PBEsol gives the band of the O-H stretch of OH bonded to Hf (the 3rd highest in wavenumber of 3 such; one mode per cell) at the reacting site after the step O-HfCl(OH)2* + H2O → O-Hf(OH)3* + HCl (earlier: HfCl4 binds at O-H and loses Cl as HCl, then H2O replaces the grafted group's Cl with OH, releasing HCl (twice)) on hydroxylated (101) face of α-cristobalite SiO<sub>2</sub> with 4.9 OH nm⁻² present as single silanols (lateral cell size 1.6 nm²) (remark: not checked against measurements; the product may have lower forms) an integrated IR absorption intensity per cell, polarised along the surface normal of 25 km/mol.
PBEsol predicts that the band of the Si-N stretch of NH2 bonded to Si (mixed with the motion of the slab's own bonds; one mode per cell) at the reacting site after the step N-HfCl2(NH2)* + NH3 → N-HfCl(NH2)2* + HCl (earlier: HfCl4 binds at N-H and loses Cl as HCl, then NH3 replaces the grafted group's Cl with NH2, releasing HCl) on (0001) face of beta-Si<sub>3</sub>N<sub>4</sub> carrying 6.0 NH<sub>2</sub> sites and 6.0 NH sites per nm² (lateral cell size 1.5 nm²) (remark: not checked against measurements; the product may have lower forms; less sure, as it couples to atoms that were held) has an integrated IR absorption intensity per cell, polarised along the surface normal of 0.0 km/mol.
PBEsol predicts that the band of the antisymmetric C-H stretch of CH3 bonded to C (4 modes per cell) at the reacting site before the step O-AlMe(OiPr)* + H2O → O-Al(OH)(OiPr)* + CH4 (earlier: AlMe2(OiPr) monomer binds at O-H and loses Me as CH4) on amorphous InGaZnO4 with 6.9 OH per nm² (1.2 nm² cell) (remark: not checked against measurements; one small patch, and a learned potential made the glass) has an integrated IR absorption intensity per cell, polarised along the surface normal of 6.5 km/mol.
rev-vdW-DF2 gives the band of the symmetric C-H stretch of CH3 bonded to N (the higher in wavenumber of 2 such; 2 modes per cell) at the reacting site after the step Hf(NEtMe)4 → Hf(NEtMe)3* + NEtMe* on p(2×2) buckled-dimer reconstruction of clean Ge(100) (lateral cell size 1.3 nm²) (remark: not checked against measurements; the product may have lower forms) an integrated IR absorption intensity per cell, polarised along the surface normal of 12 km/mol.
rev-vdW-DF2 predicts that the band of the bend of OH bonded to three La (the highest in wavenumber of 4 such; one mode per cell) at the reacting site before the step O-H* + HfCl4 → O-HfCl3* + HCl on hydroxylated (0001) surface of hexagonal La<sub>2</sub>O<sub>3</sub> with 10.0 OH groups per square nanometer (lateral cell size 1.2 nm²) (remark: not checked against measurements; one of several forms of this termination) has an integrated IR absorption intensity per cell, polarised along the surface normal of 1.9 km/mol.
PBEsol gives the band of the skeletal bend at N bonded to two C, Hf and Si (mixed with the skeletal bend at Si bonded to N and three Si; Hf-N stretch of N bonded to two C, Hf and Si; one mode per cell) at the reacting site after the step HfCp(NMe2)3 → Hf(C5H5)(NMe2)2* + NMe2* on p(2×2) buckled-dimer reconstruction of clean Si(100) (lateral cell size 1.2 nm²) (remark: not checked against measurements; the product may have lower forms) an integrated IR absorption intensity per cell, polarised along the surface normal of 0.2 km/mol.
PBEsol gives the band of the bend of OH bonded to Mo and Si (the higher in wavenumber of 2 such; one mode per cell) at the reacting site after the step O-H* + MoO2Cl2 → O-MoO2Cl* + HCl on 4H-SiC(0001), with one OH on each top Si atom (1.0 nm² cell) (remark: not checked against measurements; an idealized termination; the product may have lower forms; rough, from few k-points) an IR band intensity per simulation cell (sum over both field directions parallel to the surface) of 470 km/mol.
rev-vdW-DF2 gives the band of the Mo-F stretch of F bonded to Mo (mixed with the Al-O stretch of OH bonded to two Al; one mode per cell) at the reacting site before the step O-H* + (O)2MoF4* → (O)3MoF3* + HF (earlier: MoF6 binds at O-H and loses F as HF, then the grafted group loses F as HF to another O-H) on hydroxylated α-Al2O3(0001), with 15.3 bridging OH per nm² (1.4 nm² cell) (remark: not checked against measurements; less sure, as it couples to atoms that were held) an integrated IR absorption intensity per cell, polarised along the surface normal of 0.1 km/mol.